Computed values

| compound | space group | functional | remark | ΔE_mix vs. I4/mmm VPd3 and I4/mmm VCu3 [meV per atom] |
|---|---|---|---|---|
| Pd2CuV | F222, no. 22 | DFT-r2SCAN | doubtful: the cell and its end members may not have kept one structure | -69.65 |